* CoNiZnSn in F-43m: PBEsol frequency of the lowest Γ-point optical mode (negative values denote imaginary frequencies) 155.1 cm^-1
* GaRh₂Zr in I4/mmm, tetragonal: HISS frequency of the lowest Γ-point optical mode (negative values denote imaginary frequencies) 151.2 cm^-1